Calculated properties

Ti8Si2Sb (C2/m) by r2SCAN -> plasma frequency ωp 1.50 eV, Fermi-surface rms average of vF 1.54 ×10⁵ m/s, product of resistivity and mean free path 36.1 ×10⁻¹⁶ Ω m², minimum plasma energy ħω_p 1.27 eV, ħω_p (max) 1.68 eV, ρλ product along the best axis 28.9 ×10⁻¹⁶ Ω m²
Y₆AgGe₂ (#189) by r2SCAN -> plasma frequency ωp 1.91 eV, Fermi-surface rms average of vF 2.79 ×10⁵ m/s, product of resistivity and mean free path 42.2 ×10⁻¹⁶ Ω m², minimum plasma energy ħω_p 1.13 eV, ħω_p (max) 2.90 eV, ρλ product along the best axis 20.5 ×10⁻¹⁶ Ω m²
Y5ZrRu6 (Immm) by r2SCAN -> plasma frequency ωp 5.93 eV, Fermi-surface rms average of vF 6.98 ×10⁵ m/s, product of resistivity and mean free path 10.2 ×10⁻¹⁶ Ω m², minimum plasma energy ħω_p 5.59 eV, ħω_p (max) 6.42 eV, ρλ product along the best axis 8.75 ×10⁻¹⁶ Ω m²
ScRuIrGa (Pmmm) by r2SCAN -> plasma frequency ωp 5.38 eV, Fermi-surface rms average of vF 6.66 ×10⁵ m/s, product of resistivity and mean free path 11.5 ×10⁻¹⁶ Ω m², minimum plasma energy ħω_p 5.14 eV, ħω_p (max) 5.78 eV, ρλ product along the best axis 9.92 ×10⁻¹⁶ Ω m²
Y₃Al₂Sn₂ (#71) by r2SCAN -> plasma frequency ωp 3.11 eV, Fermi-surface rms average of vF 3.94 ×10⁵ m/s, product of resistivity and mean free path 21.3 ×10⁻¹⁶ Ω m², minimum plasma energy ħω_p 2.66 eV, ħω_p (max) 3.77 eV, ρλ product along the best axis 15.0 ×10⁻¹⁶ Ω m²
MoRh5 (Cmmm) by r2SCAN -> plasma frequency ωp 5.55 eV, Fermi-surface rms average of vF 4.66 ×10⁵ m/s, product of resistivity and mean free path 8.08 ×10⁻¹⁶ Ω m², minimum plasma energy ħω_p 4.78 eV, ħω_p (max) 6.19 eV, ρλ product along the best axis 6.56 ×10⁻¹⁶ Ω m²
SrRhAsF (#129) by r2SCAN -> plasma frequency ωp 3.32 eV, Fermi-surface rms average of vF 4.98 ×10⁵ m/s, product of resistivity and mean free path 22.9 ×10⁻¹⁶ Ω m², minimum plasma energy ħω_p 0.15 eV, ħω_p (max) 4.07 eV, ρλ product along the best axis 15.3 ×10⁻¹⁶ Ω m²
MnPd₆Cu₂ (#12) by r2SCAN -> plasma frequency ωp 4.15 eV, Fermi-surface rms average of vF 3.90 ×10⁵ m/s, product of resistivity and mean free path 14.1 ×10⁻¹⁶ Ω m², minimum plasma energy ħω_p 3.69 eV, ħω_p (max) 4.46 eV, ρλ product along the best axis 12.1 ×10⁻¹⁶ Ω m²
V₆GaAl₂ (#2) by r2SCAN -> plasma frequency ωp 2.21 eV, Fermi-surface rms average of vF 1.79 ×10⁵ m/s, product of resistivity and mean free path 20.1 ×10⁻¹⁶ Ω m², minimum plasma energy ħω_p 1.99 eV, ħω_p (max) 2.38 eV, ρλ product along the best axis 18.0 ×10⁻¹⁶ Ω m²
CaNpP₂ (#166) by r2SCAN -> plasma frequency ωp 2.20 eV, Fermi-surface rms average of vF 3.98 ×10⁵ m/s, product of resistivity and mean free path 40.6 ×10⁻¹⁶ Ω m², minimum plasma energy ħω_p 0.17 eV, ħω_p (max) 2.70 eV, ρλ product along the best axis 27.1 ×10⁻¹⁶ Ω m²
La₂Pt₃CuSn₄ (#115) by r2SCAN -> plasma frequency ωp 4.67 eV, Fermi-surface rms average of vF 6.77 ×10⁵ m/s, product of resistivity and mean free path 15.6 ×10⁻¹⁶ Ω m², minimum plasma energy ħω_p 3.85 eV, ħω_p (max) 5.02 eV, ρλ product along the best axis 13.6 ×10⁻¹⁶ Ω m²
La₃In₃Al (#12) by r2SCAN -> plasma frequency ωp 1.63 eV, Fermi-surface rms average of vF 2.44 ×10⁵ m/s, product of resistivity and mean free path 49.7 ×10⁻¹⁶ Ω m², minimum plasma energy ħω_p 1.40 eV, ħω_p (max) 1.82 eV, ρλ product along the best axis 42.1 ×10⁻¹⁶ Ω m²
PtAu₂Zn₈ (#12) by r2SCAN -> plasma frequency ωp 6.77 eV, Fermi-surface rms average of vF 10.4 ×10⁵ m/s, product of resistivity and mean free path 11.6 ×10⁻¹⁶ Ω m², minimum plasma energy ħω_p 6.30 eV, ħω_p (max) 7.12 eV, ρλ product along the best axis 10.7 ×10⁻¹⁶ Ω m²
Nb4AgGaC2 (P-6m2) by r2SCAN -> plasma frequency ωp 3.60 eV, Fermi-surface rms average of vF 3.96 ×10⁵ m/s, product of resistivity and mean free path 16.3 ×10⁻¹⁶ Ω m², minimum plasma energy ħω_p 1.75 eV, ħω_p (max) 4.22 eV, ρλ product along the best axis 11.9 ×10⁻¹⁶ Ω m²
Hf3Re2Zn (P4/mmm) by r2SCAN -> plasma frequency ωp 4.46 eV, Fermi-surface rms average of vF 4.83 ×10⁵ m/s, product of resistivity and mean free path 13.6 ×10⁻¹⁶ Ω m², minimum plasma energy ħω_p 4.17 eV, ħω_p (max) 4.60 eV, ρλ product along the best axis 12.3 ×10⁻¹⁶ Ω m²
Ta₅S₈ (#194) by r2SCAN -> plasma frequency ωp 1.33 eV, Fermi-surface rms average of vF 1.88 ×10⁵ m/s, product of resistivity and mean free path 66.0 ×10⁻¹⁶ Ω m², minimum plasma energy ħω_p 1.30 eV, ħω_p (max) 1.35 eV, ρλ product along the best axis 62.7 ×10⁻¹⁶ Ω m²